Calculated properties

At the SevenNet-l3i5 (machine-learned potential) level, In<sub>5</sub>AlP<sub>4</sub>Bi<sub>2</sub> (P3m1) shows a shear modulus (Hill average) of 14.51 GPa, a Young's modulus (Hill average) of 39.30 GPa, an elastic constant C11 of 65.36 GPa, an elastic constant C12 of 30.12 GPa, an elastic constant C13 of 34.85 GPa and an elastic constant C33 of 77.14 GPa.